Calculated properties

Formula	System	Method	Remark	Initial-state O 1s core-level shift (CLS) from the mean O binding energy in the defect-free film [eV]	Defect-induced initial-state shift in the O 1s binding energy of the same atom [eV]
InGaZnO4 in the amorphous phase	O atom (bonded to 3 In and 1 Ga; 3.47 Å from the defect) at an O vacancy holding two H (charge 0; as two H on metals; the missing O was bonded to 1 In, 1 Ga and 1 Zn; nearest metals Ga at 1.9 Å, Zn at 2.3 Å, In at 2.5 Å, Ga at 2.8 Å and Ga at 3.1 Å)	r²SCAN	not checked against measurements; a learned potential made the glass; includes a lasting rearrangement of the glass; with the core hole its sign may differ	0.09	-0.10